{"formula": "HfRuGe", "sg": "P-62m", "xc": "r2SCAN meta-GGA", "mass per unit volume [g/cm³]": 12.04, "energy above the convex hull of competing phases [meV/atom]": 20, "energy of cohesion [eV per atom]": 6.31, "Fermi-level density of states [per eV per atom]": 0.36}
{"formula": "Zr2MnRb4Cl12", "sg": "R-3m", "xc": "r2SCAN+rVV10", "mass per unit volume [g/cm³]": 3.22, "energy above the convex hull of competing phases [meV/atom]": 55, "energy of cohesion [eV per atom]": 3.98}
{"formula": "Bi2Pd", "sg": "I4/mcm", "xc": "r2SCAN meta-GGA", "mass per unit volume [g/cm³]": 11.84, "energy above the convex hull of competing phases [meV/atom]": 84, "energy of cohesion [eV per atom]": 3.02, "Fermi-level density of states [per eV per atom]": 0.45, "measured": "Bi2Pd (α, C2/m): density = 11.65 g/cm³ (X-ray density)"}
{"formula": "sodium thioantimonate(III)", "sg": "R3m", "xc": "r2SCAN+rVV10", "mass per unit volume [g/cm³]": 2.63, "energy above the convex hull of competing phases [meV/atom]": 85, "energy of cohesion [eV per atom]": 3.16}
{"formula": "TaKSiO5", "sg": "P41", "xc": "r2SCAN meta-GGA", "mass per unit volume [g/cm³]": 4.56, "energy above the convex hull of competing phases [meV/atom]": 18, "energy of cohesion [eV per atom]": 6.43}
{"formula": "Pb3Sr2", "sg": "P4/mbm", "xc": "r2SCAN meta-GGA", "mass per unit volume [g/cm³]": 7.58, "energy above the convex hull of competing phases [meV/atom]": 11, "energy of cohesion [eV per atom]": 3.01, "Fermi-level density of states [per eV per atom]": 0.50}
{"formula": "AgBaP3O9", "sg": "P212121", "xc": "r2SCAN+rVV10", "mass per unit volume [g/cm³]": 4.07, "energy above the convex hull of competing phases [meV/atom]": 6, "energy of cohesion [eV per atom]": 5.38}
{"formula": "HfTiCl4", "sg": "P1", "xc": "r2SCAN+D4", "mass per unit volume [g/cm³]": 4.55, "energy above the convex hull of competing phases [meV/atom]": 52}
{"formula": "HgPd", "sg": "Pm-3m", "xc": "r2SCAN meta-GGA", "mass per unit volume [g/cm³]": 14.55, "energy above the convex hull of competing phases [meV/atom]": 13, "energy of cohesion [eV per atom]": 2.49, "Fermi-level density of states [per eV per atom]": 0.36, "measured": "HgPd (potarite, tetragonal, P4/mmm): density = 15.09 g/cm³ (from X-ray cell)"}
{"formula": "NO2BF4", "sg": "Cm", "xc": "optB86b-vdW", "mass per unit volume [g/cm³]": 2.27}
{"formula": "Li2Na2CsCl5", "sg": "Amm2", "xc": "r2SCAN meta-GGA", "mass per unit volume [g/cm³]": 2.38, "energy above the convex hull of competing phases [meV/atom]": 45, "energy of cohesion [eV per atom]": 3.33}
{"formula": "lithium hexafluoroniobate", "sg": "R-3", "xc": "r2SCAN+rVV10", "mass per unit volume [g/cm³]": 3.60, "energy above the convex hull of competing phases [meV/atom]": -81, "energy of cohesion [eV per atom]": 5.12}
{"formula": "WTiLi2O6", "sg": "R3", "xc": "r2SCAN meta-GGA", "mass per unit volume [g/cm³]": 5.41, "energy above the convex hull of competing phases [meV/atom]": 21, "energy of cohesion [eV per atom]": 5.96}
{"formula": "Bi3Zr3CsTe", "sg": "R-3m", "xc": "r2SCAN meta-GGA", "mass per unit volume [g/cm³]": 7.39, "energy above the convex hull of competing phases [meV/atom]": 93, "energy of cohesion [eV per atom]": 3.96, "Fermi-level density of states [per eV per atom]": 0.39}
{"formula": "Li4TeO5", "sg": "P-1", "xc": "r2SCAN meta-GGA", "mass per unit volume [g/cm³]": 4.29, "energy above the convex hull of competing phases [meV/atom]": -45, "energy of cohesion [eV per atom]": 4.19}
{"formula": "Sb2O2(CO3)", "sg": "Fdd2", "xc": "r2SCAN meta-GGA", "mass per unit volume [g/cm³]": 4.34, "energy above the convex hull of competing phases [meV/atom]": 82, "energy of cohesion [eV per atom]": 4.67}
{"formula": "SnPdMg", "sg": "F-43m", "xc": "DFT (PBEsol)", "mass per unit volume [g/cm³]": 6.71, "Fermi-level density of states [per eV per atom]": 0.43}
{"formula": "GaZn3Cu4", "sg": "Im-3m", "xc": "r2SCAN meta-GGA", "mass per unit volume [g/cm³]": 8.59, "energy above the convex hull of competing phases [meV/atom]": 19, "energy of cohesion [eV per atom]": 2.96, "Fermi-level density of states [per eV per atom]": 0.22}
{"formula": "ThInTe", "sg": "P4/nmm", "xc": "r2SCAN meta-GGA", "mass per unit volume [g/cm³]": 8.81, "energy above the convex hull of competing phases [meV/atom]": 23, "energy of cohesion [eV per atom]": 4.50, "Fermi-level density of states [per eV per atom]": 0.50}
{"formula": "yttrium orthoaluminate", "sg": "R-3c", "xc": "r2SCAN meta-GGA", "mass per unit volume [g/cm³]": 5.39, "energy above the convex hull of competing phases [meV/atom]": 26, "energy of cohesion [eV per atom]": 6.86, "measured": "YAlO3 (Pnma): density = 5.37 g/cm³ (298 K, Ce-activated)"}
{"formula": "CsTaO2(OH)2", "sg": "P31m", "xc": "r2SCAN meta-GGA", "mass per unit volume [g/cm³]": 6.02, "energy above the convex hull of competing phases [meV/atom]": 45, "energy of cohesion [eV per atom]": 5.23}
{"formula": "CsSn2Br5", "sg": "Ima2", "xc": "r2SCAN+rVV10", "mass per unit volume [g/cm³]": 4.71, "energy above the convex hull of competing phases [meV/atom]": -21, "energy of cohesion [eV per atom]": 3.07}
{"formula": "LiInHPO3", "sg": "C2", "xc": "r2SCAN+rVV10", "mass per unit volume [g/cm³]": 3.43, "energy above the convex hull of competing phases [meV/atom]": 83, "energy of cohesion [eV per atom]": 4.44}
{"formula": "V6Ca10O25", "sg": "P-3", "case": "no spin", "xc": "r2SCAN meta-GGA", "mass per unit volume [g/cm³]": 3.27, "energy of cohesion [eV per atom]": 5.99}